DFT results

compound; system; functional; remark; Fermi contact hyperfine coupling a_iso of ¹⁷O [MHz]; anisotropic ¹⁷O hyperfine coupling constant b (A∥ = a + 2b) [MHz]; C_Q(¹⁷O) [MHz]; Voronoi spin population of the atom [electrons]
monoclinic zirconia; Pt_{Zr} center, charge +2, spin 1, about C1 symmetry, nucleus: O with 1 Pt at 1.96 Å and 2 Zr at 2.36 to 2.42 Å, with the most spin; PBEsol on HSE06 geometries; a lower, rearranged state exists; -9.88; -33.1; 7.84; 0.471